Simulation summary

Within r2SCAN-D4/SMD//B3LYP-D4, the reaction H2O2 + Si(OH)3(SiH3) → Si(OH)3(OOH) + SiH4 in aqueous solution (1 M in pure H2O, no dissociation, no explicit solvent waters) (remark: checked against only a few measurements) is found to have a ΔG_rxn at 25 °C of -102.7 kJ mol⁻¹. Within ωB97M-V/C-PCM//B3LYP-D4, the aqueous reaction HF + SiH2(OH)(AsH2) → SiH2F(OH) + AsH3 (undissociated molecules at 1 mol/L in pure water, no explicit solvent) (remark: checked against only a few measurements) is found to have a ΔG_rxn at 25 °C of -118.5 kJ mol⁻¹. the reaction H2O + Ge(OH)(GeH3)2(SiH3) → GeH4 + Ge(OH)2(GeH3)(SiH3) in aqueous solution (1 M in pure H2O, no dissociation, no explicit solvent waters) was studied in ωB97M-V/C-PCM//B3LYP-D4 (remark: checked against only a few measurements), where its ΔG_rxn at 25 °C equals -12.3 kJ mol⁻¹. the reaction HOCl + SiH2(GeH3)2 → HCl + SiH2(GeH3)(OGeH3) in aqueous solution (1 M in pure H2O, no dissociation, no explicit solvent waters) was studied in r2SCAN-D4/SMD//B3LYP-D4 (remark: checked against only a few measurements), where its ΔG_rxn at 25 °C equals -325.9 kJ mol⁻¹. Within DLPNO-CCSD(T)/CBS//B3LYP-D4 plus ωB97M-V/SMD solvation, the reaction HCl + In(OH)2(OIn(OH)2(H2O))(H2O) → InCl(OH)2(H2O) + In(OH)3(H2O) in water (1 M in pure H2O, no dissociation, no explicit solvent waters) (remark: checked against only a few measurements) is found to have a ΔG_rxn at 25 °C of -59.2 kJ mol⁻¹. the aqueous reaction CH3COOH + Mo(O)2(OH)(OMo(O)2(OH)) → Mo(O)2(OH)(OC(O)(CH3)) + Mo(O)2(OH)2 (undissociated molecules at 1 mol/L in pure water, no explicit solvent) was studied in ωB97M-V/SMD//B3LYP-D4 (remark: checked against only a few measurements), where its ΔG_rxn at 25 °C equals 29.5 kJ mol⁻¹ and its electronic energy of reaction equals 35.2 kJ mol⁻¹. the aqueous reaction HCl + Y(OH)2(OSi(OH)3)(H2O) → Si(OH)4 + YCl(OH)2(H2O) (undissociated molecules at 1 mol/L in pure water, no explicit solvent) was studied in ωB97M-V/C-PCM//B3LYP-D4 (remark: checked against only a few measurements), where its ΔG_rxn at 25 °C equals -66.2 kJ mol⁻¹. Within PBE0-D3(BJ)/SMD//B3LYP-D4, the reaction H2O + SiH4 → SiH3(OH) + H2 in aqueous solution (1 M in pure H2O, no dissociation, no explicit solvent waters) (remark: checked against only a few measurements) is found to have a ΔG_rxn at 25 °C of -47.9 kJ mol⁻¹. the reaction HF + Ge(GeH3)3(SiH2OH) → SiH2F(OH) + GeH(GeH3)3 in aqueous solution (1 M in pure H2O, no dissociation, no explicit solvent waters) was studied in r2SCAN-D4/SMD//B3LYP-D4 (remark: checked against only a few measurements; the continuum hydrates HF too weakly), where its ΔG_rxn at 25 °C equals -119.7 kJ mol⁻¹. Within r2SCAN-D4/SMD//B3LYP-D4, the reaction H2O2 + GeH(GeH3)2(SiH3) → H2O + Ge(OH)(GeH3)2(SiH3) in aqueous solution (1 M in pure H2O, no dissociation, no explicit solvent waters) (remark: checked against only a few measurements) is found to have a ΔG_rxn at 25 °C of -343.0 kJ mol⁻¹. the reaction H2O2 + InCl2(NH2)(H2O) → InCl2(ONH2)(H2O) + H2O in aqueous solution (1 M in pure H2O, no dissociation, no explicit solvent waters) was studied in ωB97M-V/SMD//B3LYP-D4 (remark: checked against only a few measurements), where its ΔG_rxn at 25 °C equals -68.0 kJ mol⁻¹ and its electronic energy of reaction equals -90.6 kJ mol⁻¹. Within r2SCAN-D4/SMD//B3LYP-D4, the reaction H2O2 + In(OH)2(OGa(OH)2(H2O))(H2O) → Ga(OH)2(OOH)(H2O) + In(OH)3(H2O) in water (1 M in pure H2O, no dissociation, no explicit solvent waters) (remark: checked against only a few measurements) is found to have a ΔG_rxn at 25 °C of 47.7 kJ mol⁻¹. Within PBE0-D3(BJ)/SMD//B3LYP-D4, the reaction H2O2 + SiH3(GeH3) → H2O + SiH2(OH)(GeH3) in aqueous solution (1 M in pure H2O, no dissociation, no explicit solvent waters) (remark: checked against only a few measurements) is found to have a ΔG_rxn at 25 °C of -400.9 kJ mol⁻¹. Within ωB97M-V/SMD//B3LYP-D4, the aqueous reaction H3PO4 + Ge(OH)3(NH2) → NH3 + P(O)(OH)2(OGe(OH)3) (undissociated molecules at 1 mol/L in pure water, no explicit solvent) (remark: checked against only a few measurements) is found to have a ΔG_rxn at 25 °C of -16.1 kJ mol⁻¹ and an electronic energy of reaction of -26.8 kJ mol⁻¹. the reaction H2O2 + GeH2(OH)(GeH3) → H2O + GeH2(OH)(OGeH3) in aqueous solution (1 M in pure H2O, no dissociation, no explicit solvent waters) was studied in DLPNO-CCSD(T)/CBS//B3LYP-D4 plus ωB97M-V/SMD solvation (remark: checked against only a few measurements), where its ΔG_rxn at 25 °C equals -378.1 kJ mol⁻¹. H3PO4 + Si(OH)2(GeH3)2 → Si(OH)2(GeH3)(OP(O)(OH)2) + GeH4 in water (1 M in pure H2O, no dissociation, no explicit solvent waters) was studied in DLPNO-CCSD(T)/CBS//B3LYP-D4 plus ωB97M-V/SMD solvation (remark: checked against only a few measurements), where its ΔG_rxn at 25 °C equals -104.2 kJ mol⁻¹. the aqueous reaction HF + H6N2O2Si2 (SMILES O[Si]1(O)N[SiH2]N1) → SiF(OH)2(NHSiH2NH2) (1 M in pure H2O, no dissociation, no explicit solvent waters) was studied in ωB97M-V/SMD//B3LYP-D4 (remark: checked against only a few measurements; the continuum hydrates HF too weakly), where its ΔG_rxn at 25 °C equals -127.4 kJ mol⁻¹ and its electronic energy of reaction equals -175.3 kJ mol⁻¹. Within LC-ωPBE-D3(BJ)/SMD//B3LYP-D4, the reaction HCl + Si(OH)4 → H2O + SiCl(OH)3 in aqueous solution (1 M in pure H2O, no dissociation, no explicit solvent waters) (remark: checked against only a few measurements) is found to have a ΔG_rxn at 25 °C of 8.0 kJ mol⁻¹. the reaction SiF3(GeH3) + H2O2 → SiF3(OGeH3) + H2O in aqueous solution (1 M in pure H2O, no dissociation, no explicit solvent waters) was studied in r2SCAN-D4/SMD//B3LYP-D4 (remark: checked against only a few measurements), where its ΔG_rxn at 25 °C equals -462.0 kJ mol⁻¹. the aqueous reaction H2O2 + GeH2(SiH3)2 → GeH2(OOH)(SiH3) + SiH4 (undissociated molecules at 1 mol/L in pure water, no explicit solvent) was studied in ωB97M-V/C-PCM//B3LYP-D4 (remark: checked against only a few measurements), where its ΔG_rxn at 25 °C equals 2.1 kJ mol⁻¹. Within LC-ωPBE-D3(BJ)/SMD//B3LYP-D4, the aqueous reaction HF + SiF3(OP(O)(OH)2) → SiF4 + H3PO4 (undissociated molecules at 1 mol/L in pure water, no explicit solvent) (remark: checked against only a few measurements; the continuum hydrates HF too weakly) is found to have a ΔG_rxn at 25 °C of -32.5 kJ mol⁻¹. Within ωB97M-V/C-PCM//B3LYP-D4, the reaction H2O2 + GeH2(OH)(SiH3) → H2O + GeH2(OOH)(SiH3) in aqueous solution (1 M in pure H2O, no dissociation, no explicit solvent waters) (remark: checked against only a few measurements) is found to have a ΔG_rxn at 25 °C of 5.8 kJ mol⁻¹. Within LC-ωPBE-D3(BJ)/SMD//B3LYP-D4, the aqueous reaction H3PO4 + Hf(NH2)3(NHHf(NH2)3) → Hf(NH2)4 + P(O)(OH)2(OHf(NH2)3) (undissociated molecules at 1 mol/L in pure water, no explicit solvent) (remark: checked against only a few measurements) is found to have a ΔG_rxn at 25 °C of -153.5 kJ mol⁻¹. the reaction H2O2 + GeH4 → H2O + GeH3(OH) in aqueous solution (1 M in pure H2O, no dissociation, no explicit solvent waters) was studied in ωB97M-V/C-PCM//B3LYP-D4 (remark: checked against only a few measurements), where its ΔG_rxn at 25 °C equals -348.2 kJ mol⁻¹.